First-principles data

ordered Mg<sub>0.125</sub>Zn<sub>0.875</sub>Se (F-43m), P atom occupying a Mg lattice site (P<sub>Mg</sub>), an ordered alloy
functional: DFT-HSE06
highest stable defect charge state: 3 e
q<sub>min</sub> (lowest stable charge state): -1 e

ordered In<sub>0.5</sub>Al<sub>0.5</sub>P (P-4m2), B interstitial (B<sub>i</sub>)
functional: DFT-HSE06
remark: a lower state may be missing; this method missed its lab check
highest stable defect charge state: 3 e

luzonite-type Ga<sub>0.75</sub>Al<sub>0.25</sub>As, Co atom occupying an Al lattice site (Co<sub>Al</sub>), an ordered alloy
functional: DD-RSH-CAM
remark: a further charge may be stable; this method missed its lab check
highest stable defect charge state: 0.00 e
q<sub>min</sub> (lowest stable charge state): -1 e

Ga3AlP4 (P-43m), Pb on Al's site, an ordered alloy
functional: DFT-HSE06
remark: this method missed its lab check
highest stable defect charge state: 1 e